Simulation summary

amorphous InGaZnO_x (In/Ga/Zn molar ratio 1/1/2), H atom (of a hydroxyl; nearest O at 1.008 and 1.65 Å; its O has Zn at 1.90 Å (which has 4 O), Zn at 2.06 Å (4 O), In at 2.32 Å (6 O)) at interstitial H (charge +1; as a hydroxyl; nearest metals Zn at 2.4 Å, Zn at 2.6 Å, Zn at 2.8 Å, Ga at 2.9 Å and In at 3.0 Å) by r²SCAN (remark: such values missed their lab check, which had only other elements; a learned potential made the glass; includes a lasting rearrangement of the glass) → ²H quadrupole coupling constant C_Q 0.177 MHz, quadrupole asymmetry parameter η 0.02
amorphous InGaZnO_x (In/Ga/Zn molar ratio 1/3/6), H atom (neighbours Zn at 1.64 Å (which has 3 O), Zn at 1.75 Å (3 O); nearest O at 2.68 and 2.70 Å) at an O vacancy holding one H (charge +1; as H on metal; the missing O was bonded to 1 Ga and 3 Zn; nearest metals Zn at 1.6 Å, Ga at 2.3 Å, Zn at 2.5 Å, Ga at 3.0 Å and Zn at 3.2 Å) by HSE06 on r2SCAN geometries (remark: such values missed their lab check, which had only other elements; a learned potential made the glass; the sign means little, as η is near 1) → ²H quadrupole coupling constant C_Q 0.044 MHz, quadrupole asymmetry parameter η 0.91
amorphous InGaZnO_x (In/Ga/Zn molar ratio 2/3/1), H atom (neighbours Ga at 1.59 Å (which has 3 O), In at 1.99 Å (4 O); nearest O at 2.56 and 2.64 Å) at an O vacancy holding two H (charge 0; as two H on metals; the missing O was bonded to 2 In and 1 Ga; nearest metals Ga at 1.8 Å, In at 2.1 Å, In at 2.5 Å, Ga at 3.0 Å and Zn at 3.0 Å) by LAK on r2SCAN geometries (remark: such values missed their lab check, which had only other elements; a learned potential made the glass) → ²H quadrupole coupling constant C_Q 0.093 MHz, quadrupole asymmetry parameter η 0.09
amorphous InGaZnO_x (In/Ga/Zn molar ratio 1/4/1), H atom (neighbours Ga at 1.57 Å (which has 3 O), Ga at 1.81 Å (4 O); nearest O at 2.25 and 2.31 Å) at interstitial H (charge -1; as H on metal; nearest metals Ga at 1.6 Å, Ga at 1.8 Å, Zn at 2.8 Å, Ga at 3.1 Å and In at 3.2 Å) by LAK on r2SCAN geometries (remark: such values missed their lab check, which had only other elements; a learned potential made the glass; usually not the lowest form at this charge) → ²H quadrupole coupling constant C_Q 0.091 MHz, quadrupole asymmetry parameter η 0.23